Calculated properties

the TaN(10$\bar{1}$0) (P$\bar{6}$2m)/LuNbO$_4$(110) interface was studied in r2SCAN+rVV10, where its shortest interatomic distance across the interface equals 1.92 Å and its interface dipole potential step ΔV equals 0.91 eV.
single-layer GaS contacted by NbS$_2$ was studied in r2SCAN+rVV10 with HSE06 band edges (remark: this method failed a lab check: a barrier's change between two contacts, against spectra), where its n-type SBH equals 2.417 eV and its p-type SBH equals 0.858 eV.
Within r2SCAN with HSE06 band edges, Mg on InP(110) (remark: this method failed a lab check: a barrier's change between two contacts on one III–V crystal; this method failed a lab check: a barrier's change between two nitrides or other such compounds on Si or Ge) is found to have an n-type SBH of 0.03 eV and a p-type SBH of 1.31 eV.
the InGaAs$_2$(001) [zincblende (100)]/cubic CdSe(100) interface, fit 4 was studied in r2SCAN+rVV10 (remark: not checked against measurements), where its valence band offset ΔE$_v$ (positive if lower in CdSe) equals 0.55 eV and its conduction band offset ΔE$_c$ (positive if lower in CdSe) equals -0.13 eV.